Simulation summary

compound; symmetry; case; theory; remark; result; measured
BiGaO6Zn2; R3; -; DFT (PBEsol); -; "arithmetic mean of the Voigt and Reuss shear moduli 66.61 GPa; VRH Young's modulus 177.0 GPa; elastic constant C11 293.6 GPa; elastic constant C12 146.3 GPa; elastic constant C13 112.7 GPa"; -
Ga2VZn; I-4m2; -; DFT (PBEsol); -; "electronic DOS in a window of about ±0.2 eV centered on the Fermi energy 0.497 states/eV per atom; mean carrier speed at the Fermi energy 3.639 10⁵ m/s"; -
tetragonal AgInSe2; -; +0.8% [001] uniaxial strain; evGW0@r2SCAN; -; computed bandgap energy 0.72 eV; unstrained AgInSe2 (chalcopyrite, I-42d): band gap 1.24 eV (direct)
ordered Cd0.75Zn0.25Se; P-43m; using the Cd3ZnS4 cell parameters; DFT (LDA); -; hole eff. mass (directional harmonic avg.) 0.173 mₑ; -
CaLi4P2; R-3m; -; hybrid DFT (HSE06); -; average volume per atom 16.4 Å³/atom; -
Co6Fe5Mn; Cmmm; -; DFT (PBEsol); doubtful; average volume per atom 10.5 Å³/atom; -
Al3Fe5; Cmmm; -1.5% [001] uniaxial strain; DFT (PBEsol); -; "electronic DOS in a window of about ±0.2 eV centered on the Fermi energy 0.951 states/eV per atom; spin polarization near the Fermi level -33.61 %; maximum site-projected spin moment 1.993 μ_B; E_strained − E_unstrained 2.555 meV per atom; uniaxial stress (+ tensile, − compressive) -5.020 GPa"; -
AlCsS2; C2/c; -; DFT (PBEsol); -; computed direct gap E_g,dir 3.467 eV; -
Co2Ni2RuSi10; R3m; biaxially strained by -1.2% in the (0001) plane; HISS; -; electronic DOS in a window of about ±0.4 eV centered on the Fermi energy 0.187 states/eV per atom; -
Ag2GeO4Pb; I222; pressure: 4 GPa; hybrid DFT (HSE06); -; "computed direct gap E_g,dir 2.568 eV; hole eff. mass (directional harmonic avg.) 0.847 mₑ"; -
Br6K3Sb; Fm-3m; -; DFT (r2SCAN); -; average volume per atom 40.1 Å³/atom; -
ordered In0.75Ga0.25P0.25As0.75; P3m1; biaxially strained by +1.5% in the (0001) plane; r2SCAN+D4; doubtful: the gap is so narrow that the bands may be crossed or inverted; computed bandgap energy 0.12 eV; -